- reidite (ZrSiO4) [I41/a], (101) surface, 12.9 Å film: r2SCAN+rVV10 surface energy γ 1.98 J/m²
- W₂Se₃Te [P3m1], neutral point defect Va(Se) (site 3 of 3), 24-atom cell, from the pure elements: r2SCAN+rVV10 (remark: doubtful: it includes the strain energy of another functional's geometry) E_form 3.63 eV
- RbTiPBr₂ [P6̄m2]: GGA-PBEsol mean atomic volume 28.9 A^3/atom
- Sc4AlInN6 [C2/m], (010) surface, 9.4 Å film: HSEsol EA 2.03 eV